[DFT (LDA)] K6O2Se (P-31m), (11-20) surface, 6.9 Å film: electron affinity (EA) = 0.70 eV
[r2SCAN+D3(BJ)] CdHgZnTe3 (11-20) surface (No. 156), d_slab = 9.0 Å: electron affinity (EA) = 3.87 eV
[DFT (r2SCAN)] RbScHgBr6 (11-20) surface (No. 149), d_slab = 3.5 Å: electron affinity (EA) = 3.57 eV
[r2SCAN+D4] Cd4ZnSeTe4 (Cm), (010) surface, 4.5 Å film: electron affinity (EA) = 3.27 eV
[r2SCAN+SOC] W2S3Te (No. 12), 2D sheet, 3L (remark: doubtful): electron affinity (EA) = 4.51 eV
[DFT (r2SCAN)] RbCuO2 (100) surface (No. 15), d_slab = 6.4 Å: electron affinity (EA) = 1.52 eV
[optPBE-vdW] ScCuO2, film with its surfaces parallel to the (11-20) planes, ~10 Å thick, outermost Sc replaced by Y: electron affinity (EA) = 2.01 eV
[EV93] BeZn4S3Te2 (11-20) surface (No. 160), d_slab = 5.9 Å: electron affinity (EA) = 3.13 eV
[optB88-vdW] Sr3SeTe2 (Immm), (001) surface, 20.6 Å film: electron affinity (EA) = 2.47 eV
[hybrid DFT (HSE06)] alpha-OsP4 (010) surface (No. 14), d_slab = 4.7 Å: electron affinity (EA) = 4.85 eV
[HISS] CaOCl (No. 12), 2D sheet, 1-layer slab: electron affinity (EA) = 2.95 eV
[TASK] SbAsTe3 (No. 62), 2D sheet, 2L: electron affinity (EA) = 3.72 eV
[DFT (r2SCAN)] WMo2Se3Te3, neutral Te antisite on the Se site (next to 3 Mo) in a sheet, simulation box of 27 atoms (remark: doubtful): electron affinity (EA) = 3.70 eV
[DFT (LDA)] RbAu2PSe4 (010) surface (No. 23), d_slab = 12.0 Å: electron affinity (EA) = 3.90 eV
[DFT (r2SCAN)] Pb2HgF6 (Immm), (100) surface, 8.2 Å film: electron affinity (EA) = 3.29 eV
[DFT (r2SCAN)] LaBiO2Se (010) surface (No. 11), d_slab = 8.1 Å: electron affinity (EA) = 1.79 eV
[MS0] SrCrF6 (11-20) surface (No. 166), d_slab = 7.1 Å: electron affinity (EA) = 7.06 eV
[HISS] SiTe2, 2D sheet: electron affinity (EA) = 3.43 eV
[DFT (PBEsol)] Cd2SeTe (Pmn21), (100) surface, 4.5 Å film: electron affinity (EA) = 3.60 eV
[DFT (PBEsol)] Sc2Se3 (100) surface (No. 11), d_slab = 13.0 Å: electron affinity (EA) = 5.57 eV
[HLE17] Ga4NP2As (11-20) surface (No. 156), d_slab = 5.6 Å: electron affinity (EA) = 4.94 eV
[DFT (r2SCAN)] CsAuH3 (100) surface (No. 139), d_slab = 9.3 Å: electron affinity (EA) = 2.00 eV
[PBEsol+D3(BJ)] CaSnO3, film with its surfaces parallel to the (110) planes, around 12 Å in thickness, indices relative to the ordered structure's axes: electron affinity (EA) = 3.87 eV
[revTPSS] LiBaBi (11-20) surface (No. 194), d_slab = 9.9 Å: electron affinity (EA) = 2.51 eV
[DFT (r2SCAN)] In2GaSb3 (010) surface (No. 44), d_slab = 13.5 Å: electron affinity (EA) = 4.11 eV
[DFT (PBEsol)] ZnReF6 (R-3), (11-20) surface, 12.9 Å film: electron affinity (EA) = 5.23 eV
[HSEsol] Zn3SSeTe (Imm2), (100) surface, 4.0 Å film: electron affinity (EA) = 3.00 eV
[hybrid DFT (HSE06)] Na3Ba3PBi2 (10-10) surface (No. 189), d_slab = 7.2 Å: electron affinity (EA) = 2.72 eV
[r2SCAN+D3(BJ)] VSCl (No. 12), 2D sheet, 2L: electron affinity (EA) = 5.14 eV
[SCAN+rVV10] NaIO3 (100) surface (No. 62), d_slab = 9.6 Å: electron affinity (EA) = 3.24 eV
[DFT (r2SCAN)] CdHgSSe (100) surface (No. 31), d_slab = 6.3 Å: electron affinity (EA) = 4.21 eV
[HSEsol] Cu2ZnBr4 (101) surface (No. 121), d_slab = 5.0 Å: electron affinity (EA) = 3.10 eV